Within HSE06@PBE, Ta2LiNaO6 (space group R3, #146) is found to have a computed energy gap of 5.17 eV.